the reaction TiNCl3* → TiNCl2* + Cl* on N/Ti-terminated TiN(100)
functional: rev-vdW-DF2
Ti-Cl separation at the saddle point for the dissociating bond: 3.78 Å
absolute value of the transition-state imaginary frequency, frozen slab: 46 cm-1
q_Bader(ads) at the TS: -1.39 e
ΔE_ZPE‡ for the forward reaction: -0.01 eV

elementary step TiCl4(ads) + Al(ads) → TiCl3(ads) + AlCl(ads) on the Al-terminated (110) surface of Al3Ti
functional: rev-vdW-DF2
Ti-Cl separation at the saddle point for the dissociating bond: 2.98 Å
Cl–Al distance in the transition state, forming bond: 2.45 Å
absolute value of the transition-state imaginary frequency, frozen slab: 97 cm-1
q_Bader(ads) at the TS: -1.60 e
ΔE_ZPE‡ for the forward reaction: -0.02 eV